Calculated properties

Compound	Case	Theory	Remark	Reaction energy (each species adsorbed separately) [eV]
reaction Al(CH3CH(CH2)CH3)2(hfac)* → Al(CH3CH(CH2)CH3)2* + hfac* on Al/Cu-terminated η2-CuAl(001) (axes b < c < a)	hfac: hexafluoroacetylacetonate	r2SCAN+rVV10//rev-vdW-DF2	this method puts whole depositions too far uphill	0.89